compound	symmetry	case	method	remark	surface energy [J/m²]
D023 MgAg3	-	(100)-oriented surface, 4.1 Å film	r2SCAN+rVV10	doubtful: it includes the strain energy of another functional's geometry	1.23
CaPd2SiP	I4mm	(100)-oriented surface, 6.2 Å film	PET-OMAD-S (machine-learned potential)	-	1.15
NaSmTe2	R-3m	(11-20) surface, 9.0 Å film	PET-OMat-S (machine-learned potential)	-	0.46
V3CrAl2C2	P3m1	(11-20)-oriented surface, 7.2 Å film	DFT (r2SCAN)	doubtful: it includes the strain energy of another functional's geometry	2.98